compound, space group, case, functional, remark, surface energy [J m⁻²]
Fe6BC(010), Pmc21, -, DFT-r2SCAN, -, 2.4
Gd2OsAg(001), P4/mmm, -, DFT-r2SCAN, -, 0.9
Au4Cd10As(11-20), R3m, -, DFT-r2SCAN, perhaps lowered by a distortion, 0.5
Cd2TeS(100), P-4m2, -, r2SCAN+rVV10, -, 0.4
CaCuAs, Pnma, (410) surface, DFT-r2SCAN, -, 0.7
Mg2InSbN4, Pmn21, (110) surface, DFT-r2SCAN, -, 1.4
Ba3SeO6(01-12), R-3, -, DFT-r2SCAN, -, 0.7
Sn4SeS3, P-1, (001) surface, r2SCAN+rVV10, -, 0.3
Sc2GeTe4(100), C2/m, -, r2SCAN+rVV10, -, 0.2
Y3AuO(130), Cmcm, -, r2SCAN+rVV10, -, 1.2
AuSb, Fm-3m, (210) surface, r2SCAN+rVV10, -, 0.8
A15 V3Sb(221), -, -, DFT-r2SCAN, -, 2.3
Zr2RuGa3, P63/mmc, (20-21) surface, DFT-r2SCAN, -, 1.7
Gd3AlO, P4/mbm, (100) surface, DFT-r2SCAN, -, 1.0
Tl2In(001), Cmmm, -, DFT-r2SCAN, -, 0.3
BiCuTe2(013), Pnma, -, DFT-r2SCAN, -, 0.3